First-principles data

Q: What does r2SCAN+rVV10 give for a full inhibitor layer of (tert-butyl)(dimethylamino)dimethylsilane (bound by SiMe2(tBu)(NMe2) + H* → SiC6H15* + C2H7N) on amorphous HfO2 with 6.7 OH per 100 Å² of surface (1.19 nm² supercell, coverage of 1.7 molecules/nm²) (remark: this method missed its lab check on layers' densities and losses; one patch of a glass that a learned potential made; this layer may not form)?
A: The mean per-molecule reaction energy (ΔE) is -1.16 eV and the reaction energy for refilling the vacancy left by the most weakly bound molecule is -1.22 eV.

Q: What does r2SCAN+rVV10//rev-vdW-DF2 give for the reaction (CH3)2NNH2* → CH3N(CH2)NH2* + H* on W(110) (remark: the same calculation in rev-vdW-DF2 missed its lab check)?
A: The E_a from the adsorbed reactant is 0.46 eV and the apparent activation energy relative to the gas-phase reactant is -1.67 eV.

Task: estimate the optB88-vdW//rev-vdW-DF2 result for Al(N(CH3)2)* + H* → Al* + HN(CH3)2* on Al/Sc-terminated Al3Sc(111) (remark: the same calculation in rev-vdW-DF2 missed its lab check; the saddle is only one stage's, and another may be higher; a lower path, on which other bonds change too, may exist; DFT didn't follow the whole path).
Answer: activation energy E_a (reference: reactants adsorbed separately) 1.48 eV

Q: What does DFT-r2SCAN give for wurtzite Al0.75Sc0.25N with In on 12.5% of the cation sites (stress-free, one quasi-random Al30Sc12In6N48 cell, single domain) (remark: not checked against measurements)?
A: The second-order elastic constant C11 is 305 GPa, the second-order elastic constant C12 is 139 GPa, the second-order elastic constant C13 is 122 GPa, the second-order elastic constant C33 is 247 GPa and the second-order elastic constant C44 is 93 GPa.

Task: estimate the r2SCAN ΔSCF result for an In atom (with a share of the trapped electrons; neighbours O at 2.06, 2.20, 2.43 and 2.46 Å; nearest metal Zn at 2.79 Å; 1.67 Å from the defect) at an O vacancy (charge 0; the missing O was bonded to 1 In and 3 Zn; nearest metals In at 1.7 Å, Zn at 1.7 Å, Zn at 1.7 Å, Zn at 2.6 Å and Zn at 3.3 Å) in amorphous ternary oxide containing indium and zinc in a mole ratio of 1 to 1 (remark: not checked against measurements; a learned potential made the glass).
Answer: In 3d chemical shift in binding energy, referenced to the average of all In sites in the defect-free film -0.10 eV

Task: estimate the r2SCAN ΔSCF on r2SCAN+rVV10 geometries result for a surface F atom (bonded to Al; 0.3 Å above the adsorbate-free surface's top heavy atom) beside intact adsorbed aniline on amorphous Al2O3 surface at a coverage of 7.2 F atoms per nm² (adsorbate coverage of 0.90 per nm²) (remark: its lab check passed, but had no case like this; one small patch, and a learned potential made the glass; the surface is metastable, as it has a lower form; a bond of the surface opens).
Answer: binding energy E_b of the fluorine 1s level with respect to the vacuum level of the surface without adsorbates (calibrated to one measured line) 691.37 eV

Q: What does BEEF-vdW on rescaled rev-vdW-DF2 geometries give for H in-diffusion at Si-terminated C54 TiSi2(111) (axes a < b < c, the most weakly bound atom of an adsorbed layer of 10.3 H atoms/nm² (7 per cell), with the others left on the surface, from its most stable site up to 2.15 Å deep to that 2.15 to 4.3 Å deep) (remark: not checked against measurements; the clean surface is partly reconstructed; the shallow and deep sites lie at nearly one depth; the layer reconstructs the surface, and other reconstructions may be lower)?
A: The overall energy barrier without zero-point correction is 0.06 eV.

Task: estimate the PBE0-D3(BJ) result for gaseous BMe2(NiPr2).
Answer: permanent electric dipole moment 1.33 D, energy of the highest occupied molecular orbital -6.82 eV, calculated HOMO-LUMO energy gap 6.60 eV, zero-point vibrational energy (ZPVE) 721.6 kJ/mol, absolute entropy at 298 K (standard state) 464 J/(mol K) and harmonic ν̃ of the most intense IR band 1361 cm-1

Task: estimate the harmonic transition-state theory on optB88-vdW//rev-vdW-DF2 result for the reaction NH* → H* + N* on N-terminated ε-TaN(10-11) (remark: the same calculation in rev-vdW-DF2 missed its lab check on barriers).
Answer: log10 k_f(200 °C) in s⁻¹ -3.0, log10 k_f(300 °C) in s⁻¹ -0.2, log10 k_f(400 °C) in s⁻¹ 1.8 and log10 of the reverse rate constant in s⁻¹ at 300 °C, per site at unit coverages -1.5

Task: estimate the optB88-vdW//rev-vdW-DF2 result for C2H4 adsorbed on the Rh(211) surface (remark: the same calculation in rev-vdW-DF2 missed its lab check on binding energies).
Answer: free energy of adsorption with harmonic vibrational contributions at 200 °C and 10 Pa -0.38 eV, free energy of adsorption with harmonic vibrational contributions at 300 °C and 10 Pa -0.14 eV and free energy of adsorption with harmonic vibrational contributions at 400 °C and 10 Pa 0.10 eV

Task: estimate the HSE06 on r2SCAN+rVV10 geometries result for a free-standing (010) film of 6 cation layers cut from monoclinic (P21/c) ZrO2 (with 2 HF taken up on each face per 27 Å² cell) (remark: not checked against measurements; sensitive to the arrangement of H; the k-mesh can miss a band edge).
Answer: mean electron affinity χ of the two faces, referenced to the bulk conduction band minimum 3.16 eV

Task: estimate the r2SCAN+rVV10//rev-vdW-DF2 result for the surface reaction BOC(CH3)(CHC(CH3)(O))(ads) → acac(ads) + B(ads) on Ru(10-11) (acac: acetylacetonate) (remark: not checked against measurements).
Answer: reaction energy at infinite separation of the adsorbed species -0.27 eV